DFT results

| Compound | System | Method | Lowest zone-centre optic mode frequency (negative when imaginary) [cm-1] | Direction-averaged optical dielectric constant | Static refractive index n(0) averaged over directions | Optical anisotropy Δn (n$_{e}$ − n$_{o}$) | observed |
|---|---|---|---|---|---|---|---|
| 2H-zinc monosulfide | +1% strain along [0001], no Poisson relaxation | PBE | 68.04 | 5.858 | 2.420 | 0.031 | unstrained ZnS (phase not stated): electronic permittivity 5.07 (square of refractive index, labelled sodium D line); unstrained ZnS (sphalerite, F-43m): refractive index 2.37 (at 589 nm); unstrained ZnS (wurtzite, P63mc): size of the birefringence 0.004 (single crystal, at 1400 nm) |